Computed values

PBE spin-spin tensor gives NV⁻ in 3C-SiC with back Sn+Sn+Sn at (+2, +2, −2)% strain a fine-structure parameter D of 1185 MHz.
PBE (216 sites) predicts that NV⁻ in diamond (ε = (−1.4, +0.4, +1)%) has a fine-structure parameter D of 2404 MHz, a ZFS parameter E of 8.81 MHz and an a_iso(¹³C) at C1 of 126 MHz.